According to HSE, P migrating along the Si³⁺–O–Si³⁺ bridge at the Si(001)/SiO2 interface (model B, site 6, ∠Si–O–Si = 137°) has a formation energy referenced to the atom in crystalline Si of 3.95 eV, a reaction energy of the hop of 0.285 eV and a migration barrier height ΔEm of 0.285 eV.
According to PET-MAD (a learned potential), the As atom jumping along the 136° Si³⁺–O–Si³⁺ linkage at site 14 of Si(111)/SiO2 interface model A at an applied strain of -4.0% has a formation energy referenced to the atom in crystalline Si of 4.37 eV and a migration barrier height ΔEm of 0.33 eV.
At the HSE level, the Si⁰–Sn–O migration step of silicon at the boundary between (110)-oriented silicon and SiO2 with a substitutional tin impurity on the Si³⁺ site (structural model D, entry 7, 2.23 Å Si–Si separation, 127° Si–O–Si angle) shows a formation energy referenced to the atom in crystalline Si of 0.969 eV, a reaction energy of the hop of 1.48 eV and a migration barrier height ΔEm of 2.55 eV.
According to HSE, silicon diffusion via Si⁰-Si²⁺-O at the +5.6% strained SiO2/Si(001) interface (model B, entry 46, Si-Si bond length 2.34 Å, Si-O-Si bond angle 150°) has a formation energy referenced to the atom in crystalline Si of 3.39 eV and a reaction energy of the hop of 0.157 eV.
According to PET-MAD (a learned potential), Ge migration along O-Si⁴⁺-O at the Si(110)/SiO2 interface under -5.0% strain (model A, around site 4, Si-O-Si angles 128° and 177°) has a formation energy referenced to the atom in crystalline Si of 4.12 eV and a reaction energy of the hop of 0.324 eV.
At the PET-MAD (a learned potential) level, the O–Si(IV)–O hop of antimony around site 60 (∠Si–O–Si = 131° and 129°) in model C of amorphous SiO2 shows a formation energy referenced to the atom in crystalline Si of 3.55 eV and a reaction energy of the hop of 0.0342 eV.
At the HSE level, Ga migration along the Si⁰–Si²⁺–O path at the Si(001)/SiO2 interface (model A, entry 57, Si–Si distance 2.32 Å, Si–O–Si angle 148°) shows a formation energy referenced to the atom in crystalline Si of 2.93 eV, a reaction energy of the hop of -0.193 eV and a migration barrier height ΔEm of 0.918 eV.